DFT results

We ran GGA-PBEsol on an arsenic-for-phosphorus substitution (As_P) in hexagonal Zr5Sn3P (zirconium tin phosphide) (No. 193) (1/4 substitution) and found that its density of electronic states g(E) within roughly 0.4 eV on either side of the Fermi level is 0.506 states/eV per atom.
We ran HSE on a gold-for-zinc substitution (Au_Zn) in trigonal Y-Pd-Zn compound YPdZn (No. 157) (1/9 substitution) and found that its density of electronic states g(E) within roughly 0.4 eV on either side of the Fermi level is 0.547 states/eV per atom.
When a neutral vacancy on the germanium sublattice (V_Ge) (site 4 of 4) in monoclinic Sn5Ge7 (tin germanide) (No. 3) (24 atoms per supercell) is calculated with vdW-DF-C09, the density of electronic states g(E) within roughly 0.4 eV on either side of the Fermi level is 0.262 states/eV per atom.
When orthorhombic GaNb4Te6Se2 (No. 44) is calculated with HLE17, the density of electronic states g(E) within roughly 0.4 eV on either side of the Fermi level is 0.511 states/eV per atom.
We ran r2SCAN+SOC on a neutral vacancy on the barium sublattice (V_Ba) in tetragonal Ba-Pd-Au compound Ba3Pd4Au4 (No. 121) (33 atoms per supercell) and found that its density of electronic states g(E) within roughly 0.4 eV on either side of the Fermi level is 0.450 states/eV per atom.
We ran GGA-PBEsol on a zirconium-for-niobium substitution (Zr_Nb) (site 1 of 2) in orthorhombic Hf4Nb2TiC7 (hafnium niobium titanium carbide) (No. 44) (1/4 substitution) and found that its density of electronic states g(E) within roughly 0.4 eV on either side of the Fermi level is 0.228 states/eV per atom.
We ran N12 on orthorhombic Ru-Ta-Mo-Ni compound Ru6TaMo5Ni4 (No. 42) and found that its density of electronic states g(E) within roughly 0.4 eV on either side of the Fermi level is 0.896 states/eV per atom.
When a neutral indium-on-gallium antisite defect (In_Ga) (site 1 of 2) in orthorhombic Ba-In-Ga compound Ba2InGa3 (No. 69) (24 atoms per supercell) is calculated with r²SCAN, the density of electronic states g(E) within roughly 0.4 eV on either side of the Fermi level is 0.544 states/eV per atom.